Simulation summary

Formula; System; Method; Average La–F bond length [angstrom]; Average lanthanum–water bond length [angstrom]; no. of H-bonds donated to outer H₂O; Number of hydrogen bonds donated to the solute by outer-shell water molecules
[LaF5(H2O)]²⁻(aq); singlet octahedral complex; B3LYP-D4/C-PCM with 12 explicit outer waters; 2.397; 2.741; 2; 9